Simulation summary

Within anisotropic Eliashberg theory in r²SCAN, Ti2NbMo [Imm2] is found to have an anisotropic Eliashberg Tc (r2SCAN) of 13.3 K. As measured, Ti0.50Nb0.25Mo0.25 (alloy, Im-3m) has a superconducting temperature of 4.3 K (annealed 1100 C, quenched, cold drawn 99.9%; nominal composition).
RhGe4 [P3121] was studied in anisotropic Eliashberg theory in r²SCAN, where its anisotropic Eliashberg Tc (r2SCAN) equals 2.3 K. In the lab, RhGe4 (P3121) shows a superconducting temperature of 2.5 K (hexagonal).